| compound | symmetry | theory | result |
|---|---|---|---|
| Ir₃RuBa₂O₁₂ | Cm | DFT-r2SCAN | EFG asymmetry (Ru) 0.08 |
| Pt₃Rh₄V | I4/mmm | DFT-r2SCAN | EFG asymmetry (Rh) 0.89 |
| Zn₂Ir₂CoMnTa₂ | P4̄m2 | DFT-r2SCAN | EFG asymmetry (Zn) 0.58 |
| InIrGd | P6̄2m | DFT-r2SCAN | EFG asymmetry (Gd) 0.01 |